near-interface Mg_Al in an a-Al2O3/a-InGa3Zn2O8 stack, 0.0 Å into the amorphous InGa3Zn2O8 from interface 1, at a site bonded to 5 O by HSE06 (remark: one site in one model; a metastable level; the glass itself may hold the carrier; this method missed its lab check; includes rebonding) -> ε_vert(0→-1) − E_VBM(a-InGa3Zn2O8) 2.57 eV, E_relax after vertical transition (0 → -1) 1.82 eV, ΔQ (0/-1) 4.2 amu^½ Å
near-interface Mg_Ga in an a-HfO2/a-InGa3Zn2O8 stack, 0.5 Å into the amorphous InGa3Zn2O8 from interface 2, at a site bonded to 4 O by HSE06 (remark: one site in one model; a metastable level; this method missed its lab check; includes rebonding) -> ε_vert(0→-1) − E_VBM(a-InGa3Zn2O8) 2.68 eV, E_relax after vertical transition (0 → -1) 1.68 eV, ΔQ (0/-1) 4.7 amu^½ Å